First-principles data

HSE06 gives cubic NiO$_2$ [Fm$\bar{3}$m] (remark: doubtful: a missing or small moment may come from starting with too little spin, or none) an electronic DOS in a window of about ±0.2 eV centered on the Fermi energy of 0.520 states/eV per atom and an average Fermi velocity of 3.906 10⁵ m/s.

v2-sregTM gives orthorhombic PtPd$_7$ [Cmmm] (+3% axial strain in the [001] direction) an electronic DOS in a window of about ±0.2 eV centered on the Fermi energy of 2.062 states/eV per atom.

BLYP gives tetragonal Ti$_3$RuZn$_2$ [P4/mmm] (+3% axial strain in the [001] direction) an electronic DOS in a window of about ±0.2 eV centered on the Fermi energy of 0.530 states/eV per atom.

BLYP gives tetragonal MgPdAu$_6$ [I4/mmm] ((001)-plane biaxial strain: -1.6%) an electronic DOS in a window of about ±0.2 eV centered on the Fermi energy of 0.284 states/eV per atom.

MS-PBEl gives tetragonal SrMg$_2$Ag$_2$ [I4/mmm] an electronic DOS in a window of about ±0.2 eV centered on the Fermi energy of 0.513 states/eV per atom.

mBEEF predicts that tetragonal VZn [P4/nmm] (remark: doubtful) has an electronic DOS in a window of about ±0.2 eV centered on the Fermi energy of 0.697 states/eV per atom and an average Fermi velocity of 3.009 10⁵ m/s.

OFR2 gives tetragonal TaAu$_5$ [P4/mmm] (-1.5% axial strain in the [100] direction) an electronic DOS in a window of about ±0.2 eV centered on the Fermi energy of 0.454 states/eV per atom, a ΔE vs. the undeformed cell of 1.150 meV atom⁻¹ and a stress along the uniaxial loading direction (positive for tension) of -1.268 GPa.

LDA gives NiAs-type VS [P63/mmc] (at 2.5 GPa) an electronic DOS in a window of about ±0.2 eV centered on the Fermi energy of 0.754 states/eV per atom and an average Fermi velocity of 3.610 10⁵ m/s.

MN15-L gives Y2HfCu6 [P6/mmm] an electronic DOS in a window of about ±0.2 eV centered on the Fermi energy of 0.716 states/eV per atom.

PBEsol gives In5CN4 [I4/m] (+2.25% biaxial strain in the (110) plane, other dimensions held) an electronic DOS in a window of about ±0.2 eV centered on the Fermi energy of 0.476 states/eV per atom, a ΔE vs. the undeformed cell of 14.04 meV atom⁻¹ and an average in-plane stress (tensile positive) of 7.798 GPa.

vdW-DF2 gives rhombohedral LaPt$_4$AuGa$_2$ [R$\bar{3}$m] an electronic DOS in a window of about ±0.2 eV centered on the Fermi energy of 0.455 states/eV per atom.

SOGGA11 gives monoclinic YScTi$_4$Co$_2$ [Pm] (under an applied pressure of 5 GPa) (remark: doubtful: the average over energy may be far from the value at the Fermi level itself, and can even change the other way) an electronic DOS in a window of about ±0.2 eV centered on the Fermi energy of 1.252 states/eV per atom.

rMS-RPBEl gives post-perovskite Fe$_2$O$_3$ ((001)-plane biaxial strain: -2.4%) an electronic DOS in a window of about ±0.2 eV centered on the Fermi energy of 0.474 states/eV per atom, a spin polarisation in the vicinity of the Fermi level of 28.17 % and a maximum local spin moment of 4.015 Bohr magnetons. When unstrained Fe2O3 (α, corundum, R-3c) is measured, the ordered moment is 5 μB (for Fe).

r2SCAN predicts that Co7Ag [Fm-3m] has an electronic DOS in a window of about ±0.2 eV centered on the Fermi energy of 0.931 states/eV per atom, a spin polarisation in the vicinity of the Fermi level of -68.01 % and a maximum local spin moment of 1.970 Bohr magnetons.

r2SCAN predicts that tetragonal Y$_3$Fe$_2$B$_2$N$_3$ [I4/mmm] (moments aligned ferromagnetically) has an electronic DOS in a window of about ±0.2 eV centered on the Fermi energy of 0.285 states/eV per atom, a spin polarisation in the vicinity of the Fermi level of 0.13 % and a maximum local spin moment of 1.871 Bohr magnetons.

PBEsol predicts that rhombohedral Cr$_2$Te$_3$ [R$\bar{3}$] (at the lattice parameters of Ti$_2$Te$_3$) has an electronic DOS in a window of about ±0.2 eV centered on the Fermi energy of 0.311 states/eV per atom, a spin polarisation in the vicinity of the Fermi level of 72.03 % and a maximum local spin moment of 3.197 Bohr magnetons. When unstrained Cr2Te3 (P-31c) is measured, the ordered moment is 2.1 μB (for Cr, neutron diffraction).

HSE06 predicts that monoclinic Sc$_3$Ni$_4$Zn$_2$ [C2/m] (at the lattice parameters of Sc$_3$Pd$_4$Zn$_2$) has an electronic DOS in a window of about ±0.2 eV centered on the Fermi energy of 0.456 states/eV per atom.

LDA predicts that tetragonal CuAuSn [I4/mmm] has an electronic DOS in a window of about ±0.2 eV centered on the Fermi energy of 0.283 states/eV per atom.

HLE17 gives NbV5 [P-3m1] an electronic DOS in a window of about ±0.2 eV centered on the Fermi energy of 1.941 states/eV per atom.

LDA gives Sc3HfN4 [Cmmm] an electronic DOS in a window of about ±0.2 eV centered on the Fermi energy of 0.145 states/eV per atom.

r2SCAN+rVV10 gives cubic ordered Hf$_{0.5}$Zr$_{0.5}$Fe$_2$ [F$\bar{4}$3m] an electronic DOS in a window of about ±0.2 eV centered on the Fermi energy of 0.530 states/eV per atom, a spin polarisation in the vicinity of the Fermi level of 3.63 %, a maximum local spin moment of 2.453 Bohr magnetons and an orbital moment m$_{orb}$ of the most strongly magnetic element of 0.047 Bohr magnetons.

PBEsol gives hexagonal Ag$_3$Ge [P6$_3$/mmc] an electronic DOS in a window of about ±0.2 eV centered on the Fermi energy of 0.273 states/eV per atom.

AM05 gives PtNiCu2Al6 [P3m1] (-0.5% biaxial strain in the (0001) plane) an electronic DOS in a window of about ±0.2 eV centered on the Fermi energy of 0.197 states/eV per atom.

r2SCAN+D3(BJ) predicts that tetragonal InBi [P4/nmm] ((100)-plane biaxial strain: -1.2%) (remark: doubtful) has an electronic DOS in a window of about ±0.2 eV centered on the Fermi energy of 0.237 states/eV per atom and an average Fermi velocity of 6.184 10⁵ m/s.

PBEsol predicts that ZnBiAlSeTe3 [P1] (on the lattice of ZnInAlSeTe3) has an electronic DOS in a window of about ±0.2 eV centered on the Fermi energy of 0.063 states/eV per atom.

SOGGA gives tetragonal CoPt$_7$ [I4/mmm] ((001) plane strained biaxially by +1.6%, remaining dimensions unchanged) an electronic DOS in a window of about ±0.2 eV centered on the Fermi energy of 1.411 states/eV per atom, a spin polarisation in the vicinity of the Fermi level of -24.16 %, a maximum local spin moment of 2.075 Bohr magnetons, a ΔE vs. the undeformed cell of 13.85 meV atom⁻¹ and an average in-plane stress (tensile positive) of 9.258 GPa.

r2SCAN gives hexagonal Ti$_2$CSn [P6$_3$/mmc] (at the lattice parameters of Ti$_2$CGe) an electronic DOS in a window of about ±0.2 eV centered on the Fermi energy of 0.371 states/eV per atom.

v2-sregTM predicts that tetragonal Au$_4$Cu$_3$In [I4/mmm] has an electronic DOS in a window of about ±0.2 eV centered on the Fermi energy of 0.342 states/eV per atom.

BEEF-vdW gives rhombohedral HfTa$_2$VC$_3$ [R3m] ((0001)-plane biaxial strain: +1%) an electronic DOS in a window of about ±0.2 eV centered on the Fermi energy of 0.759 states/eV per atom, a ΔE vs. the undeformed cell of 2.716 meV atom⁻¹ and an average in-plane stress (tensile positive) of 3.727 GPa.

PBEsol predicts that tetragonal Ba$_2$VO$_4$ [I4/mmm] has an electronic DOS in a window of about ±0.2 eV centered on the Fermi energy of 0.393 states/eV per atom, a spin polarisation in the vicinity of the Fermi level of 82.85 %, a G$_{Hill}$ of 55.97 GPa, a Hill-averaged Young's modulus of 144.7 GPa, an elastic tensor component C$_{11}$ of 209.0 GPa and an elastic tensor component C$_{12}$ of 86.22 GPa.

LDA predicts that YbAg2P2 [P-3m1] (on the lattice of YbZn2P2) has an electronic DOS in a window of about ±0.2 eV centered on the Fermi energy of 0.709 states/eV per atom.

vdW-DF3-opt1 predicts that cubic Pt$_2$Si [Fm$\bar{3}$m] has an electronic DOS in a window of about ±0.2 eV centered on the Fermi energy of 0.588 states/eV per atom and an average Fermi velocity of 5.067 10⁵ m/s.